Calculated properties

Q: What does transition-state theory on optB88-vdW//r²SCAN+rVV10 give for the reaction MoO2Cl* + H2 → MoHOCl(OH)* on amorphous HfO2 with an OH density of 6.7 per nm², holding the product of O-H* + MoO2Cl2 → O-MoO2Cl* + HCl (1.19 nm² supercell, gas pressure 10 Pa) (remark: not checked against measurements; a lower path may exist; one patch of a glass that a learned potential made; the product can fall back, so it assumes a further step that takes 1 s; with estimated vibrations)?
A: The log10 of the net turnover frequency in s⁻¹ at 150 °C, neglecting competing reactions is -17.2, the log10 of the net turnover frequency in s⁻¹ at 250 °C, neglecting competing reactions is -16.1, the log10 of the net turnover frequency in s⁻¹ at 350 °C, neglecting competing reactions is -15.4 and the log10 of the net turnover frequency in s⁻¹ at 450 °C, neglecting competing reactions is -14.9.

Q: What does PBE0-D3(BJ)//ωB97X-D3(BJ) give for the gas-phase electron-impact dissociative ionization e + Rh(NH2)2 → Rh(NH2)⁺ + NH2 + 2e (remark: not checked against measurements)?
A: The thermodynamic threshold (T = 0 K) is 10.24 eV.

Task: estimate the r2SCAN meta-GGA result for an added oxygen atom in amorphous WSi2 (in one cell, at the highest saddle of the easiest endless path, with nearby atoms Si 1.76, Si 1.92, W 2.42, W 2.47, W 2.66 Å away) (remark: a learned potential made the glass).
Answer: Bader effective charge of O -1.53 e, approximate partial volume of O 5.7 Å3 and largest displacement magnitude among host atoms (on Si) 0.29 Å

Task: estimate the PBE0-D3(BJ)//ωB97X-D3(BJ) result for the gas-phase electron–TiCl2Br2 collision process yielding the TiCl2Br⁺ fragment ion, a neutral Br atom and 2 free electrons (remark: not checked against measurements).
Answer: thermodynamic threshold (T = 0 K) 12.02 eV

Q: What does r2SCAN meta-GGA give for an O atom (bonded to 1 Ga and 2 Zn; 2.95 Å from the defect) at interstitial H (charge +1; as a hydroxyl; nearest metals Ga at 2.4 Å, Ga at 2.6 Å, Zn at 2.7 Å, Zn at 2.9 Å and In at 3.2 Å) in InGaZnO4 (amorphous, low density, 4.75 g/cm³) (remark: such values missed their lab check; a learned potential made the glass)?
A: The oxygen-17 quadrupolar coupling C_Q is 5.33 MHz and the electric-field-gradient (EFG) asymmetry η is 0.56.

Task: estimate the HSE06 hybrid DFT result for wurtzite AlN with 12.5% Ca and 12.5% Sn on the cation sublattice (σ = 0, single SQS configuration, Al36Ca6Sn6N48) (remark: not checked against measurements).
Answer: unit-cell parameter a 3.238 Å and lattice constant c 5.145 Å

Q: What does HSE06 hybrid DFT give for Zn on Ga's site in wurtzite GaN in P63mc (charge 0, spin 1/2, about Cs symmetry, nucleus: Ga with 4 N at 1.93 to 1.95 Å, 1.94 Å from the atom with the most spin, mean of 2 alike) (remark: the isotropic part lacks core polarization)?
A: The ⁶⁹Ga isotropic hyperfine coupling is -91.6 MHz and the ⁶⁹Ga anisotropic hyperfine parameter b (A∥ = a + 2b) is 2.03 MHz.

Task: estimate the RPBE//r²SCAN+rVV10 result for the ligand transfer F* + Si(CH3)4 → CH3* + SiF(CH3)3, which hands CH3 to a top Al atom (originally bonded to 2 O and 2 F) on fluorinated α-phase Al2O3(0001) with 10.2 F per square nanometre (surface unit cell of 1.37 nm²) (remark: not checked against measurements; the starting site has a lower form).
Answer: E_ads before reaction (negative = bound) 0.40 eV, overall reaction energy, separated reactants to separated products 0.09 eV, energy of the adsorbed product state with respect to the separated reactants 0.51 eV and energy change on desorption of the gaseous product -0.42 eV

Q: What does optB88-vdW//r²SCAN+rVV10 give for the reaction O-H* + MoF6 → O-MoF5* + HF on methyl-terminated amorphous SiO2 with residual OH (2.8 Si-CH3 and 1.4 OH per nm²), a model of SiOCH (1.45 nm² surface unit cell) (remark: r2SCAN+rVV10 missed its lab check on barriers; one patch of a glass that a learned potential made; the slab may have a lower form)?
A: The activation energy from the adsorbed state is 0.98 eV and the ETS − E(separated reactants) is 0.35 eV.

Q: What does transition-state theory on rev-vdW-DF2//r²SCAN+rVV10 give for the reaction SiMe3(OMe) → C4H11OSi* + H* (by C-H scission; SiMe3(OMe) = methoxytrimethylsilane) on clean copper (111) surface (0.88 nm² supercell, gas pressure 10 Pa) (remark: this method missed its lab check on sticking probabilities)?
A: The kB T² d ln k/dT for the reaction from the adsorbed state at 250 °C is 1.16 eV, the log10 of the forward rate constant from the adsorbed state (s⁻¹) at 250 °C is 1.0, the log10 of the reverse rate constant in s⁻¹ at 250 °C is 6.7 and the lg of the reactive collision probability at the surface at 250 °C is -12.5.

Q: What does r²SCAN ΔSCF give for Cl_O in monoclinic zirconia (charge -1, on the O site with 3 Zr at 2.05 to 2.16 Å, atom: Zr with 6 O at 2.14 to 2.25 Å and 1 Cl at 2.44 Å, 2.4 Å from the defect) (remark: such values missed their lab check, which had only other elements; less sure, as charge may have moved towards the hole)?
A: The ΔEB(Zr 3d) relative to the perfect crystal is -2.39 eV and the final-state contribution to the Zr 3d core-level shift relative to the perfect crystal is -1.43 eV.

Task: estimate the transition-state theory on optB88-vdW//r²SCAN+rVV10 result for the reaction Ta(NtBu)(NMe2)3 → Ta(NMe2)3* + NtBu* (Ta(NtBu)(NMe2)3 = (tert-butylimido)tris(dimethylamido)tantalum) on clean molybdenum (110) surface (1.12 nm² supercell, gas pressure 10 Pa) (remark: r2SCAN+rVV10 missed its lab check on sticking probabilities; crowded by its periodic images; with estimated vibrations).
Answer: log10 of the forward rate constant from the adsorbed state (s⁻¹) at 250 °C 5.9

Task: estimate the RPBE//rev-vdW-DF2 result for CH3C(C)CH3* → CH3C(C)CH2* + H* on Ru(10-15) (remark: not checked against measurements).
Answer: surface reaction energy ΔE, each adsorbate in its own cell -0.64 eV

Q: What does r²SCAN+rVV10 give for the ligand transfer F* + In(CH3)3 → CH3* + InF(CH3)2, which hands CH3 to a top La atom (originally bonded to 9 F) on LaF3(0001) (1.33 nm² cell)?
A: The change in zero-point energy on adsorption, before reaction is 0.05 eV and the ZPVE correction to ΔE_rxn (separated products relative to separated reactants) is -0.02 eV.

Task: estimate the B2GP-PLYP-D3(BJ)//ωB97X-D3(BJ) result for gaseous Si(CF3)4 (name: tetrakis(trifluoromethyl)silane) (remark: not checked against measurements).
Answer: vertical IE 12.90 eV and vertical electron detachment energy of the anion 3.33 eV

Task: estimate the r2SCAN meta-GGA result for S_Si in zinc blende SiGe (ordered alloy, lowest-energy configuration for each charge state) (remark: not checked against measurements).
Answer: diagonal component of the isotropic elastic dipole tensor, P11 = P22 = P33 (charge state +1, EF at VBM, positive for lattice expansion) 2.5 eV

Q: What does r2SCAN meta-GGA give for a SiO2/Si(110) stack (IF2) (remark: one small model of the interface; the same calculation in HSE06 missed its lab check)?
A: The hole barrier from Si into amorphous SiO2 (VBM of Si minus VBM of amorphous SiO2) is 3.02 eV and the conduction band offset, EC(a-SiO2) − EC(Si) is 2.58 eV.

Task: estimate the r²SCAN on r²SCAN+rVV10 geometries result for a Cl atom (in Cl3Si; bonded to Si; one of 2 alike) of reacted Si2Cl6 (split into Cl2Si (on Ir), Cl3Si (on Ir) and Cl (on Ir)) on bare Ir(111) (coverage 0.98 per nm²) (remark: other products may be lower).
Answer: Bader charge on Cl in the ground state -0.74 e, QTAIM charge of Cl in the presence of the core hole, including the hole's charge -0.04 e and adsorbate Bader electron gain in the core-hole state (overstates charge transfer) 0.88

Task: estimate the scalar-relativistic r²SCAN result for the Ar–Ti pair (neutral atoms, isolated) (spin-polarized (unrestricted), lowest state found).
Answer: spin-squared expectation value ⟨S²⟩ at 1.1 Å 12, spin-squared expectation value ⟨S²⟩ at 1.2 Å 2.07, spin-squared expectation value ⟨S²⟩ at 1.3 Å 2.05, spin-squared expectation value ⟨S²⟩ at 1.4 Å 2.05, spin-squared expectation value ⟨S²⟩ at 1.5 Å 2.05 and spin-squared expectation value ⟨S²⟩ at 1.6 Å 2.06

Q: What does HSE06 ΔSCF on r²SCAN geometries give for an In atom (with a share of the trapped electrons; neighbours O at 2.06, 2.16, 2.27 and 2.47 Å; nearest metal In at 2.80 Å; 3.88 Å from the defect) at interstitial H (charge -1; as a hydroxyl; nearest metals In at 2.7 Å, In at 2.7 Å, In at 2.7 Å, In at 2.8 Å and In at 2.9 Å) in amorphous oxide of In and Ga in the atomic ratio 3:1 (remark: not checked against measurements; a learned potential made the glass; it may ionize in a larger cell; metals trap two of the electrons, and in HSE06 such forms are almost never as stable as charge +1; without the cell's charged background, about 0.2 eV higher per unit of positive charge)?
A: The EB(In 3d) − ⟨EB(In 3d, defect-free film)⟩ is -0.95 eV.

Q: What does optB88-vdW//rev-vdW-DF2 give for CH2NH2/t-WSi2(112) (Si-terminated) (remark: the same calculation in rev-vdW-DF2 missed its lab check)?
A: The formation energy E_f with respect to gaseous CH4, NH3 and H2 is 0.29 eV.

Q: What does r2SCAN meta-GGA give for an interstitial Ru atom in organosilicate glass (SiCOH) with one methyl per three Si atoms (q = -1, average of the lowest-energy sites of the cells) (remark: the glass is a bond-switching model)?
A: The Ru Bader charge is -0.16 e and the total magnetic moment is 1 μB.

Task: estimate the PBE0-D3(BJ)//ωB97X-D3(BJ) result for the gas-phase electron–NbO2Br collision process yielding the NbO2⁺ fragment ion, a neutral Br atom and 2 free electrons (remark: not checked against measurements).
Answer: thermodynamic threshold (T = 0 K) 11.94 eV

Q: What does r2SCAN meta-GGA give for an extra Ga atom in amorphous Si2N2O (charge 0, mean over cells' lowest sites) (remark: not checked against measurements; a learned potential made the glass; the guest binds to a flaw of the glass in some cells; an electronic state is unsure)?
A: The solution energy relative to bulk Ga is 1.42 eV and the incorporation energy relative to an isolated Ga atom is -1.42 eV.